rev-vdW-DF2 run on Se2Br [C2/m] finished: calculated band gap = 0.3 eV
HSE run on C6H18Cr2N12 [R-3], +1.6% uniaxial strain along [1-100], other dimensions held finished: calculated band gap = 4.7 eV
r²SCAN+SOC run on Hf4AuGeC2 [P-6m2], +1.5% biaxial strain in the (0001) plane finished: calculated band gap = 0.0 eV
GGA-PBEsol run on Ag3Au3In2 [C2], +3% biaxial strain in the (001) plane, other dimensions held finished: calculated band gap = 0.0 eV
PBEsol+DMFT run on CoPdAs [P4/nmm], on the lattice of CoCuAs finished: calculated band gap = 0.0 eV
HSE run on V5Ta [P-62m] finished: calculated band gap = 0.0 eV
B1WC run on Ba4CaO5 [I4/m], on the lattice of Sr4CaO5 finished: calculated band gap = 3.2 eV
r²SCAN run on Mn5Al6 [Immm] finished: calculated band gap = 0.0 eV
r²SCAN run on Hf2Ti2Si3 [C2/m] finished: calculated band gap = 0.0 eV
HSE run on Sc4AsS4 [C2/m], +4.5% uniaxial strain along [100], other dimensions held finished: calculated band gap = 0.0 eV
HISS run on Sc3Rh2Pt [P4/mmm], -1% biaxial strain in the (001) plane finished: calculated band gap = 0.0 eV
HSE run on LaScAl2O6 [P4/mmm], at 6 GPa finished: calculated band gap = 3.5 eV